DFT results

With PBEsol+DMFT, we obtain for La$_{2}$PtNiZn$_{4}$ in Amm2 (lattice fixed to that of La$_{2}$PtAuZn$_{4}$) a largest persistent d-electron local moment in the paramagnet of 0.053 Bohr magnetons, a highest instantaneous on-site magnetic moment of the d electrons of 0.945 Bohr magnetons and a quasiparticle mass enhancement factor m*/m$_{b}$ of 1.053.
With HISS, we obtain for W3V in Cmmm a density of electronic states g(E) within roughly 0.2 eV on either side of the Fermi level of 0.344 states/eV per atom and a mean Fermi speed of 7.013 10⁵ m/s.
Calculations on ZnScGaSe$_{3}$Te in P1 with LDA (remark: doubtful) yield a harmonic average of the effective mass of holes over crystal directions of 1.516 m₀.
Calculations on ordered W$_{0.25}$Mo$_{0.75}$C in P-6m2 with PET-OMAD-S (machine-learned potential) yield an incompressibility of 334 GPa.
With PET-OMat-S (machine-learned potential), we obtain for AgSn$_{2}$As$_{3}$ in Cc a formation energy of -0.02 eV per atom.
With HSE06+D3(BJ), we obtain for Sn$_{3}$TeS$_{2}$Se$_{3}$ in P3m1 (lattice fixed to that of Pt$_{3}$TeS$_{2}$Se$_{3}$) (remark: doubtful: it relaxed to a cell whose proportions differ from the given one's by over 8%) a calculated band gap of 0.00 eV.
With PBEsol, we obtain for ordered Sr$_{0.5}$Ca$_{0.5}$F$_{2}$ in Cmmm an ε$_{s}$ of 7.0.
Calculations on ordered CaMgSe$_{0.5}$S$_{1.5}$ in Amm2 with r2SCAN yield a harmonic average of the effective mass of holes over crystal directions of 0.904 m₀ and a max. Γ phonon freq. (computed cell) of 350.6 cm^-1.